First-principles data

Ge3 Li4 Sr1 (P4/mmm, No. 123), on the lattice of SrMg4Ge3
functional: MS-PBEl
density of states within about 0.2 eV of the Fermi level: 0.490 states/eV per atom

Nb2 S7 Ta2 Te1 (Pm, No. 6), on the lattice of Nb2Re2S7Te
functional: DFT (LDA)
calculated band gap: 0.0 eV

IrAu7 (Fm-3m)
functional: DFT-PBEsol
Poisson's ratio (Hill average): 0.451
longitudinal speed of sound in a polycrystal: 3.358 km/s
transverse speed of sound in a polycrystal: 1.003 km/s
elastic Debye temperature: 133.5 K

Ni7 Ta2 (C2/m, No. 12)
functional: MGGAC
reflectance at 589 nm: 59.83 %
refractive index at 589 nm: 3.317
extinction coefficient at 589 nm: 3.793
refractive index at 193 nm: 0.980
extinction coefficient at 193 nm: 2.246

Ba1 Cu3 Si1 (P4/nmm, No. 129)
functional: DFT-r2SCAN
volume: 19 Å³/atom

Al2 As3 Ga1 (P3m1, No. 156)
functional: GLLB-SC
calculated band gap: 1.9 eV

LiBaBi (P63/mmc)
functional: DFT-HSE06
calculated smallest direct gap: 1.167 eV

Mo1 Pt2 S6 (C2/m, No. 12)
functional: DFT-HSE06
largest spin moment on one atom: 1.748 μB